First-principles data

According to optB86b-vdW, CNb2Si (space group R-3m, no. 166) (under an applied pressure of 15 GPa) has a density of states within about 0.2 eV of the Fermi level of 0.641 states/eV per atom and a mean Fermi velocity of 4.711 10⁵ m/s.
According to B3LYP, BrCs3I2 (space group I4/mmm, no. 139) ((001)-plane biaxial strain: -2.25%, cell clamped out of plane) has a computed band gap of 5.42 eV.
At the PBE level, Ca2LiO6Os (space group Fm-3m, no. 225) shows a density of states within about 0.2 eV of the Fermi level of 0.433 states/eV per atom.
According to PBEsol, O8Si2SnZr (space group I-4m2, no. 119) has a volume of 10.8 Å³/atom.